Simulation summary

[PBE] Cs₃GdI₆ (space group R3̄c): density = 3.83 g/cm3, formation energy ΔEcp relative to the most competing phases = -20 meV per atom, cohesive energy (E_coh) = 2.93 eV per atom
[r2SCAN] MgGeO₂(OH)₂ (space group Pm): formation energy from the elements = -1.84 eV per atom
[r2SCAN+rVV10] CsAgF₆ (space group R3̄): total magnetic moment per atom = 0.00 Bohr magnetons per atom
[r2SCAN] Hf2GeO2 (space group P-3m1): formation energy from the elements = -2.31 eV per atom